Computed values

At the DD-PBE0 on HSE06 geometries level, the Cl_O-Ga_Al associate in alpha-Al2O3 [R-3c, rhombohedral] (charge +2, spin 1/2, about C1 symmetry, nucleus: Al with 6 O at 1.83 to 1.98 Å, 1.94 Å from the atom with the most spin) (remark: the sign means little, as η is near 1) shows an e²qQ/h of ²⁷Al of 3.08 MHz.
At the PBEsol on HSE06 geometries level, the Li_Al defect in wurtzite AlN [P6_3mc, hexagonal] (charge +1, spin 3/2, about C3v symmetry, nucleus: Al with 4 N at 1.87 to 1.92 Å, 1.92 Å from the atom with the most spin, mean of 3 alike) shows an e²qQ/h of ²⁷Al of 5.37 MHz and a site spin magnetisation (Voronoi-cell integration) of 0.003 electrons.